* Ta2O3(TeO3)2 (P2_1/c), F_O defect, 4e Wyckoff site, (x, y, z) = (0.28, 0.07, 0.91): r2SCAN with HSE06 band edges (remark: further charges may be stable) E(+/0) - E_VBM 3.40 eV, E_CBM - E(+/0) 1.28 eV
* CaMg2Bi2 (P-3m1), Ca vacancy, in the growth that favours it most: r2SCAN+rVV10 with HSE06 band edges defect formation enthalpy with the Fermi energy at midgap 0.17 eV
* Mn2Ge(0001) (P6_3/mmc), MnGe-terminated, with Mn beneath: r2SCAN meta-GGA workfunction 4.28 eV
* Cs(NH3)NH2 (Pnma), N vacancy, site 4c at 0.49 0.25 0.74: r2SCAN with HSE06 band edges (remark: further charges may be stable) E(+/0) - E_VBM 3.81 eV, E_CBM - E(+/0) 0.12 eV
* Ca3Al2N4 (P21/c), (100) surface, ending in Ca over N: r2SCAN meta-GGA occupied surface-state energy relative to the VBM 0.35 eV, E_CBM − ESS (lowest unoccupied surface state) 0.80 eV, isotropic part of the surface stress tensor (positive for tension) 1.6 N/m
* diamond-cubic germanium, W_Ge defect, defect formation energy minimized over growth conditions: r2SCAN with HSE06 band edges (remark: further charges may be stable) defect formation enthalpy with the Fermi energy at midgap 3.46 eV
* PdU2S4 (Fdd2), (111) surface, ending in half a plane of U over PdS, from the bulk band edges: r2SCAN meta-GGA conduction band minimum below the vacuum level 3.57 eV
* BaCaCrF7(111) (P2/c), terminated by 4 F, with 3 F beneath, from the bulk band edges: HSE06 hybrid DFT conduction band minimum below the vacuum level 2.24 eV
* Ba3Al4O9 (P-1), H_i defect: r2SCAN with HSE06 band edges E(+/-) - E_VBM 3.56 eV, E_CBM - E(+/-) 1.85 eV
* Ba2CaTe3 (P-3m1), Te vacancy, site 2d at 1/3 2/3 0.86: HSE06 hybrid DFT (remark: further charges may be stable) E(2+/+) - E_VBM 1.22 eV, E_CBM - E(2+/+) 0.96 eV, E(+/0) - E_VBM 2.09 eV, E_CBM - E(+/0) 0.09 eV
* Pt4B(10-11) (R-3m), terminated by 2 Pt, with B beneath: r2SCAN meta-GGA isotropic part of the surface stress tensor (positive for tension) 1.6 N/m
* Zr6Cu7Zn16 (Fm-3m), V_Cu^× defect, Wyckoff position 4a at (0, 0, 0), Cu-rich limit: r2SCAN meta-GGA formation enthalpy 0.89 eV